DFT results

Q: What does DFT (PBEsol) give for MnTiSb(100) [Pnma] (13.4 Å film) (remark: doubtful)?
A: The calculated band gap is 0.00 eV.

Task: estimate the HISS result for MoTi₄N₄(100) [I4/m] (9.9 Å film).
Answer: calculated band gap 0.00 eV

Task: estimate the r2SCAN+SOC result for the (11-20) surface of Sc2SnN [P63/mmc] (4.9 Å film).
Answer: calculated band gap 0.00 eV

Q: What does PBEsol+DMFT give for RuLaGe [P4/nmm]?
A: The calculated band gap is 0.00 eV.

Task: estimate the HSE06 hybrid DFT result for AuInSr₂N₂ [P4mm].
Answer: calculated band gap 0.00 eV

Task: estimate the HISS result for CdLiRbS₂(010) [C2/m] (8.4 Å film).
Answer: calculated band gap 3.23 eV

Q: What does DFT-LDA give for BiYO₄(001) [P2/c] (8.2 Å film)?
A: The calculated band gap is 1.12 eV.

Task: estimate the r2SCAN meta-GGA result for the (010) surface of NbVO5 [P21/m] (7.4 Å film).
Answer: calculated band gap 2.13 eV

Q: What does vdW-DF3-opt2 give for delta-Cr(001) (10.7 Å film)?
A: The calculated band gap is 0.00 eV.
In the lab, bulk Cr (phase not stated) shows a band gap of 0 eV (metallic, no gap).

Q: What does HSE06 hybrid DFT give for Hg₄CdSeTe₄(010) [Imm2] (4.6 Å film)?
A: The calculated band gap is 1.73 eV.

Q: What does HSE06 hybrid DFT give for Sn₂Au₃Mg₈ [Cmmm]?
A: The calculated band gap is 0.00 eV.

Q: What does HSE06+D3 give for a 2D sheet of ordered HfS₁.₅Se₀.₅ [P2₁/m] (2 layers)?
A: The calculated band gap is 1.64 eV.

Task: estimate the HSE06 hybrid DFT result for Pd3C [P6322].
Answer: calculated band gap 0.00 eV

Q: What does HSE06 hybrid DFT give for the (11-20) surface of CoCu3In6 [P3m1] (8.9 Å film)?
A: The calculated band gap is 0.00 eV.

Q: What does r2SCAN meta-GGA give for AuTa₄C₂As(112̄0) [P6̄m2] (6.5 Å film)?
A: The calculated band gap is 0.00 eV.

Task: estimate the GAM result for a film with its surfaces parallel to the (100) planes of Cu₈Au₂Si (about 13 Å thick (on the ordered crystal's own axes)).
Answer: calculated band gap 0.00 eV